compound  symmetry  theory  speed of longitudinal sound [km/s]
CsPbAs  P6$_{3}$mc  derived from strained cells' stresses (r2SCAN+rVV10)  2.6